{"compound": "trigonal Ba₂Cu₂AlF₁₁", "space_group": "P3₂, trigonal", "method": "r²SCAN shifted to the HSE06 gap", "refractive index at 589 nm (across c)": 1.50, "refractive index at 589 nm (along c)": 1.49}
{"compound": "C11H11FN2O", "space_group": "P21", "method": "r²SCAN+rVV10 shifted to the HSE06 gap", "refractive index at 589 nm (at 39° from a)": 1.61, "refractive index at 589 nm (along b)": 1.79, "refractive index at 589 nm (at 44° from c)": 1.90}
{"compound": "orthorhombic Rb₃AuI₂", "space_group": "Immm, orthorhombic", "method": "r²SCAN+rVV10 shifted to the HSE06 gap", "refractive index at 589 nm (along a)": 1.91, "refractive index at 589 nm (along b)": 1.91, "refractive index at 589 nm (along c)": 1.90}
{"compound": "monoclinic K₂TlAs", "space_group": "P2₁/m, monoclinic", "method": "r²SCAN+rVV10 shifted to the HSE06 gap", "refractive index at 589 nm (at 40° from c)": 2.49, "refractive index at 589 nm (along b)": 2.99, "refractive index at 589 nm (at 20° from a)": 2.72}